First-principles data

| crystal | symmetry | case | functional | calculated band gap [eV] |
|---|---|---|---|---|
| BNO4 | P21 | at 15 GPa | HSE06@PBE | 8.48 |